Computed values

Task: estimate the DFT (r2SCAN) result for Ba1 Ge2 Pt3 (C2/m).
Answer: Ge 4p electron count per atom (filled states) 3.0 and occupied Ge 4p band center relative to the Fermi level -3.82 eV

Task: estimate the r2SCAN+rVV10 result for C$_{21}$H$_{15}$BrOS (P$\bar{1}$).
Answer: C 2p electron count per atom (filled states) 2.8, DOS-weighted average of E − E$_{VBM}$ over occupied C 2p states -5.09 eV, H 1s electron count per atom (filled states) 0.7, DOS-weighted average of E − E$_{VBM}$ over occupied H 1s states -6.12 eV, O 2p electron count per atom (filled states) 4.2 and DOS-weighted average of E − E$_{VBM}$ over occupied O 2p states -5.89 eV

Q: What does DFT (r2SCAN) give for N2 P1 Rb1 (C2/c)?
A: The Rb 4p electron count per atom (filled states) is 6.0, the DOS-weighted average of E − E$_{VBM}$ over occupied Rb 4p states is -10.75 eV, the P 3p electron count per atom (filled states) is 1.3, the DOS-weighted average of E − E$_{VBM}$ over occupied P 3p states is -5.95 eV, the N 2p electron count per atom (filled states) is 4.3 and the DOS-weighted average of E − E$_{VBM}$ over occupied N 2p states is -3.33 eV.

Task: estimate the DFT (r2SCAN) result for Ac2IrHg (R-3m).
Answer: Ac 6d electron count per atom (filled states) 2.2, occupied Ac 6d band center relative to the Fermi level -2.29 eV, Ac 5f electron count per atom (filled states) 0.4, occupied Ac 5f band center relative to the Fermi level -2.11 eV, Ir 5d electron count per atom (filled states) 8.0 and occupied Ir 5d band center relative to the Fermi level -2.36 eV

Q: What does r2SCAN+rVV10 give for La6NiSb2 (P-62m)?
A: The La 5d electron count per atom (filled states) is 2.3, the occupied La 5d band center relative to the Fermi level is -1.55 eV, the La 4f electron count per atom (filled states) is 0.1, the occupied La 4f band center relative to the Fermi level is -1.25 eV, the Ni 3d electron count per atom (filled states) is 8.8 and the occupied Ni 3d band center relative to the Fermi level is -1.94 eV.

Task: estimate the DFT (r2SCAN) result for Ba1 Ca1 La1 (P4/nmm).
Answer: Ba 5p electron count per atom (filled states) 6.0, occupied Ba 5p band center relative to the Fermi level -14.56 eV, La 5d electron count per atom (filled states) 2.4, occupied La 5d band center relative to the Fermi level -0.81 eV, La 4f electron count per atom (filled states) 0.1 and occupied La 4f band center relative to the Fermi level -0.63 eV

Q: What does DFT (r2SCAN) give for Y2Rh3ZnGa4 (P-4m2)?
A: The Ga 4s electron count per atom (filled states) is 1.1, the occupied Ga 4s band center relative to the Fermi level is -7.03 eV, the Ga 4p electron count per atom (filled states) is 2.3 and the occupied Ga 4p band center relative to the Fermi level is -3.16 eV.

Task: estimate the DFT (r2SCAN) result for Sr4Rh2TiO9 (P321).
Answer: Rh 4d electron count per atom (filled states) 7.3, DOS-weighted average of E − E$_{VBM}$ over occupied Rh 4d states -2.69 eV, Ti 3d electron count per atom (filled states) 2.0, DOS-weighted average of E − E$_{VBM}$ over occupied Ti 3d states -4.14 eV, O 2p electron count per atom (filled states) 5.1 and DOS-weighted average of E − E$_{VBM}$ over occupied O 2p states -3.63 eV

Task: estimate the DFT (r2SCAN) result for Bi3 In12 Zn1 (P4/mmm).
Answer: Bi 6s electron count per atom (filled states) 1.8, occupied Bi 6s band center relative to the Fermi level -10.62 eV, Bi 6p electron count per atom (filled states) 3.0 and occupied Bi 6p band center relative to the Fermi level -2.73 eV

Q: What does DFT (r2SCAN) give for LaNiAuAl5 (Imm2)?
A: The La 5d electron count per atom (filled states) is 2.2, the occupied La 5d band center relative to the Fermi level is -2.59 eV, the La 4f electron count per atom (filled states) is 0.2, the occupied La 4f band center relative to the Fermi level is -1.60 eV, the Ni 3d electron count per atom (filled states) is 8.9 and the occupied Ni 3d band center relative to the Fermi level is -2.47 eV.

Q: What does DFT (r2SCAN) give for P1 Pd1 Sr1 (I4$_1$md)?
A: The Pd 4d electron count per atom (filled states) is 9.4, the occupied Pd 4d band center relative to the Fermi level is -3.22 eV, the P 3p electron count per atom (filled states) is 4.2 and the occupied P 3p band center relative to the Fermi level is -2.81 eV.

Q: What does r2SCAN+rVV10 give for F6 Pb1 Th1 (P2/c)?
A: The Pb 6s electron count per atom (filled states) is 1.9, the DOS-weighted average of E − E$_{VBM}$ over occupied Pb 6s states is -3.81 eV, the Pb 6p electron count per atom (filled states) is 0.6, the DOS-weighted average of E − E$_{VBM}$ over occupied Pb 6p states is -3.16 eV, the Th 6d electron count per atom (filled states) is 1.1 and the DOS-weighted average of E − E$_{VBM}$ over occupied Th 6d states is -3.46 eV.